Computed values

With r²SCAN on r²SCAN+rVV10 geometries, we obtain for a surface Mo atom (bonded to H and 10 Mo, and to C and Al of the adsorbate; 0.2 Å above the adsorbate-free surface's top heavy atom) beside intact adsorbed AlMe2(OiPr) on pristine Mo(110) (at a coverage of 0.89/nm²) (remark: at best metastable, as a reacted form is lower) a ground-state partial charge on Mo from Bader analysis of 0.17 e and a Bader charge of Mo with the core hole (hole charge included) of -0.28 e.